Calculated properties

With r²SCAN, we obtain for a neutral Nb vacancy (site 1 of 2) in Hf2TaNb3C6 [P-3m1] (36-atom cell, from the pure elements) a formation energy of 5.91 eV. With GGA-PBEsol, we obtain for a (10-10)-oriented surface of SrMgAl4 [P6/mmm, No. 191] (slab thickness = 4.0 Å) (remark: doubtful) a density of states within about 0.2 eV of the Fermi level of 0.495 states/eV per atom. Calculations on PtTaNbTe6 [Cm] with r2SCAN+rVV10 yield a mean distance from Nb to its 7 nearest neighbours of 2.844 Å and a mean distance from Ta to its 7 nearest neighbours of 2.836 Å. Calculations on Mg2AgAuO4 [Cmmm] with SevenNet-0 (machine-learned potential) yield a volume of 12.5 Å³/atom.